Simulation summary

| formula | space group | case | method | remark | result |
|---|---|---|---|---|---|
| rutile GeO2 | P42/mnm | Ir on Ge's site, charge 0, spin 1/2, about D2h symmetry | DD-PBE0 on HSE06 geometries | - | total germanium spin population -0.01 electrons; total iridium spin population 0.69 electrons; total oxygen spin population 0.31 electrons |
| monoclinic ZrO2 | P21/c | Ge on Zr's site next to interstitial O, charge +1, spin 1/2, about C1 symmetry | r2SCAN on HSE06 geometries | - | total germanium spin population -0.01 electrons; total oxygen spin population 1.01 electrons; total zirconium spin population -0.01 electrons |
| zinc-blende SiGe | F-43m | Mn on Si's site, an ordered alloy, charge -1, spin 2, about Cs symmetry | DD-PBE0 on HSE06 geometries | may be spin-contaminated | total germanium spin population -0.19 electrons; total manganese spin population 4.16 electrons; total silicon spin population 0.03 electrons |
| diamond-cubic Ge | - | Ti interstitial, at the measured lattice, charge +1, spin 3/2, about Td symmetry | DD-PBE0 on HSE06 geometries | - | total germanium spin population 1.33 electrons; total titanium spin population 1.67 electrons |
| hexagonal La2O3 | P-3m1 | Ge on La's site, charge 0, spin 1/2, about C3v symmetry | PBEsol on HSE06 geometries | this charge is never the stable one | total germanium spin population 0.39 electrons; total lanthanum spin population 0.09 electrons; total oxygen spin population 0.52 electrons |